First-principles data

Formula; Symmetry; Case; Theory; Remark; ∫(ρ↑ − ρ↓) dV over the atom's Voronoi cell [electrons]
diamond cubic elemental silicon; Fd-3m, no. 227; vanadium in an interstitial position, charge +1, spin 2, about D2d symmetry, nucleus: V with 10 Si at 2.47 to 2.75 Å, part of the defect and with the most spin; DD-PBE0 on HSE06 geometries; the ground state is unsure; 2.484